[r²SCAN+rVV10] BaSr5GaBiO2 (P4/mmm, tetragonal) (remark: doubtful: the cell and its end members may not have kept one structure): enthalpy of mixing ΔH_mix from the P4/mmm end members Ba6GaBiO2 and Sr6GaBiO2 = 15.91 meV atom⁻¹